DFT results

perturbation theory (r2SCAN) predicts that the iron silicide FeSi2 [Cmce] has an AMSET input high-frequency relative permittivity of 21.0.

perturbation theory (r2SCAN) gives ordered InAs0.5P0.5 [P-4m2] an AMSET input high-frequency relative permittivity of 11.0.

perturbation theory (r2SCAN) predicts that CuHg2AlTe4 [I-4] (temperature: 900, bands: hse06, carriers: holes, doping: 19) has an AMSET input high-frequency relative permittivity of 11.4.

perturbation theory (r2SCAN) gives SrCaPb [Pnma] an AMSET input high-frequency relative permittivity of 14.6.